First-principles data

With DFT-r2SCAN, we obtain for trigonal HfPdPt in P$\bar{3}$m1 an electric field gradient V$_{zz}$ at Hf of 17.3 ×10²¹ V/m², an asymmetry parameter η of the Hf EFG tensor of 0.00, a modulus of the hafnium nuclear quadrupole coupling e²Qq/h of 1411 MHz and a highest NQR transition frequency for Hf of 302 MHz. With DFT-r2SCAN, we obtain for rhombohedral ScAl(BO$_3$)$_2$ in R$\bar{3}$ an electric field gradient V$_{zz}$ at Sc of -2.66 ×10²¹ V/m², an asymmetry parameter η of the Sc EFG tensor of 0.00, a modulus of the scandium nuclear quadrupole coupling e²Qq/h of 14.2 MHz, a highest NQR transition frequency for Sc of 3.04 MHz, an electric field gradient V$_{zz}$ at Al of -0.32 ×10²¹ V/m² and an asymmetry parameter η of the Al EFG tensor of 0.00. With DFT-r2SCAN, we obtain for monoclinic Ta$_2$O$_3$(TeO$_3$)$_2$ in P2$_1$/c a C44 of 46.0 GPa, a C55 of 47.2 GPa, a C66 of 28.5 GPa, a C15 of -9.5 GPa, a C25 of -9.0 GPa and a C35 of -6.0 GPa. With DFT-r2SCAN, we obtain for rhombohedral Y$_4$Mg in R$\bar{3}$m an electronic DOS at the Fermi energy of 0.79 per eV per atom. Calculations on Mg2Pd3In2 in R-3m with DFT-r2SCAN yield a width of the hyperbolic frequency range of 0.00 eV and an interband ε$_2$ averaged over 800–2500 nm of 39. With DFT-r2SCAN, we obtain for tetragonal Sr$_2$Rh$_4$InSn$_3$ in P$\bar{4}$m2 a density of states at the Fermi level with spin-orbit coupling of 0.50 per eV per atom. Calculations on trigonal NpAm$_2$O$_6$ in P$\bar{3}$m1 with r²SCAN+U yield an interband ε$_2$ averaged over 800–2500 nm of 5.4. With r²SCAN+rVV10, we obtain for monoclinic C$_3$H$_9$Br$_3$P$_2$ in P2$_1$/c a C11 of 26.1 GPa, a C12 of 5.2 GPa, a C13 of 5.0 GPa, a C22 of 25.3 GPa, a C23 of 4.7 GPa and a C33 of 24.4 GPa.